First-principles data

formula  space group  functional  reflectance dip wavelength [nm]  reflectance at the dip minimum [%]
Sc5Ru4Sn  No. 123  DFT-r2SCAN  470  42